At the RPBE level, the (010) face of HfO4W (Cmmm) (film thickness 10.5 Å) shows an electronic DOS in a window of about ±0.2 eV centered on the Fermi energy of 0.720 states/eV per atom.

According to LDA, a neutral Zn monovacancy in Mg3O4Zn (R-3m) (32-atom cell, chemical potentials of the pure elements) (remark: doubtful: it includes the strain energy of another functional's geometry) has a defect formation enthalpy ΔHf of 6.38 eV.

According to TPSS, the (001) face of B1 potassium fluoride (film thickness 13.5 Å) has an E_vac − E_CBM of 0.63 eV.

At the LDA level, neutral interstitial H in IrO4Ti (Cmmm) (periodic cell with 24 atoms) shows an electronic DOS in a window of about ±0.4 eV centered on the Fermi energy of 0.317 states/eV per atom.

As measured, HfO2 (phase not stated) has an electron affinity of 2.5 eV. At the PBE level, the (001) face of m-hafnium oxide (film thickness 10.5 Å) shows an E_vac − E_CBM of 2.89 eV.

According to LDA, 2H-germanium has an electronic DOS in a window of about ±0.4 eV centered on the Fermi energy of 0.074 states/eV per atom.

According to SevenNet-l3i5 (machine-learned potential), NbO8Ti2Zr (C222) has a B0 of 162 GPa.

According to PBEsol, a neutral S-on-Pb antisite in CdPbSSe (R3m) (28-atom cell, from the pure elements) has a defect formation enthalpy ΔHf of 2.05 eV.